Calculated properties

Calculations on La replacing Ba (La<sub>Ba</sub>) in β-K2SO4-type barium orthosilicate (Wyckoff position 4c at (0.01, 0.25, 0.19), growth conditions giving the defect its lowest formation energy) with r2SCAN with HSE06 band edges (remark: further charges may be stable) yield a defect formation enthalpy with the Fermi energy at midgap of -0.95 eV.
Calculations on HfTi<sub>2</sub> (P-62m, No. 189) with r²SCAN yield an average Ti Bader charge of 0.34 e.
Calculations on K<sub>3</sub>Cu<sub>2</sub>CoF<sub>9</sub> (P4/mmm, No. 123) with HSE06 yield a theoretical E<sub>g</sub> (direct) of 2.66 eV.
With r²SCAN, we obtain for La<sub>4</sub>GaN<sub>2</sub> (Cmcm, No. 63) a plasma energy of 2.00 eV, a v<sub>F</sub>,rms of 2.39 ×10⁵ m/s, a ρ<sub>0</sub> × λ of 31.4 ×10⁻¹⁶ Ω m², a minimum plasma frequency of 1.36 eV, a largest principal plasma frequency of 2.35 eV and a product of bulk resistivity and mean free path (ρ<sub>0λ</sub>) along the optimal axis of 24.2 ×10⁻¹⁶ Ω m².
With r²SCAN, we obtain for La<sub>4</sub>InGe (C2/c, No. 15) a Ge quadrupolar coupling magnitude of 59.9 MHz and a highest ν<sub>NQR</sub>(Ge) of 9.97 MHz.
With r²SCAN, we obtain for the a-Al<sub>0.9</sub>Ti<sub>0.1</sub>O<sub>1.55</sub>/GaN insulator-semiconductor interface (remark: a learned potential made the glass) a dielectric film density of 2.996 g/cm³ and an electronic contribution to the insulator's dielectric constant of 2.856.
With r²SCAN, we obtain for Mg<sub>14</sub>CoSb (P-6m2, No. 187) an average volume of cobalt atoms by Bader partitioning of 53.4 Å³ and an average volume of antimony atoms by Bader partitioning of 49.8 Å³.
Calculations on NaUI<sub>4</sub> (C2/m, No. 12) with r2SCAN+rVV10 yield an E<sub>exf</sub> per unit area of 10.1 meV Å⁻², an E<sub>exf</sub> of 59 meV/atom, an interlayer binding energy for an energetically more favourable stacking of 10.7 meV Å⁻² and a monolayer ionization potential of 4.89 eV.
Calculations on BaMgIr (P4/nmm, No. 129) with r²SCAN yield a η of the EFG at Ir of 0.00, an Ir quadrupolar coupling magnitude of 141 MHz and a highest ν<sub>NQR</sub>(Ir) of 70.5 MHz.
With r²SCAN, we obtain for Ba<sub>3</sub>PtGa<sub>3</sub> (C2/m, No. 12) a V<sub>zz</sub>(Pt) of 16.0 ×10²¹ V/m² and a η of the EFG at Pt of 0.60.
With r²SCAN, we obtain for paracostibite (cobalt antimony sulfide) a hole effective mass including the polaron correction of 0.55 mₑ.
Calculations on NiPd8Ga2 (C2/m) with r2SCAN with spin–orbit coupling yield an orbital magnetic moment of nickel with spins along [0.32 0 1] of 0.071 μ_B and a Ni orbital moment for magnetization along the b axis of 0.073 μ_B.